amorphous oxide of In and Zn in the atomic ratio 1:3, Zn atom (bonded to 4 O; to 3 O without the defect; 3.62 Å from the defect) at an O vacancy with one H 2.1 Å away (charge -1; as H on metal; the missing O was bonded to 2 In and 2 Zn; the metals nearest to the vacant site are Zn at 1.7 Å, In at 2.0 Å, Zn at 2.3 Å, In at 2.6 Å and Zn at 2.6 Å); r2SCAN (remark: not checked against measurements; a learned potential made the glass; it may ionize in a larger cell; metals trap two of the electrons, and in HSE06 such forms are almost never as stable as charge +1; without the cell's charged background, about 0.2 eV higher per unit of positive charge; with the core hole its sign may differ); Zn 1s XPS binding energy shift (initial-state approximation) referenced to the mean of all Zn sites in the defect-free film 0.40 eV; initial-state zinc 1s core-electron binding energy minus that of the same atom without the defect -0.24 eV
heavily iodine-doped ZnSe (F-43m, 1.4×10²¹ dopant atoms/cm³ on 6.25% of the selenium sites), without spin-orbit coupling, periodic arrangement of neutral dopant atoms, undoped bulk r2SCAN cell dimensions; LAK on r²SCAN geometries (remark: not checked against measurements; the sampled k-points may miss some valleys); EF relative to the CB edge (undoped host, equal number of excess electrons, jellium countercharge) 1.235 eV
Si0.5Ge0.5(100)(2×1) with one Cl per dimer atom, etch step Cl2(g) → Cl (held as an anion, near the surface but with no covalent bond to it) + Cl (on its neighbour Si and a further Ge), with the surface's Si-Ge parted (the first reaction of Cl2 near the Si-Si back bond of (*Ge)(*Si)SiCl2; once the site has reacted with 1 Cl2), cell area 1.22 nm²; transition-state theory on HSE06-D3(BJ)//r²SCAN+rVV10 (remark: r2SCAN+rVV10 missed its lab check on barriers; a higher saddle may lie on the way; another bond may react more easily; includes the strain of a crowded layer; one random arrangement of the alloy); log10 of the pseudo-first-order rate constant in s⁻¹ per free site, from the gas at 1 Torr and 25 °C -8.8; log10 of the pseudo-first-order rate constant in s⁻¹ per free site, from the gas at 1 Torr and 250 °C -4.0; log10 of the pseudo-first-order rate constant in s⁻¹ per free site, from the gas at 1 Torr and 600 °C -1.2; log10 of the first-order rate constant in s⁻¹ for reaction of the adsorbed reactant at 25 °C -2.5; log10 of the first-order rate constant in s⁻¹ for reaction of the adsorbed reactant at 250 °C 3.6
elementary step HCN* + * → CN* + H* on Rh(100); r²SCAN+rVV10//rev-vdW-DF2 (remark: the same calculation in rev-vdW-DF2 missed its lab check); activation energy from the adsorbed reactant 0.55 eV; transition-state energy relative to the gas-phase reactant -1.91 eV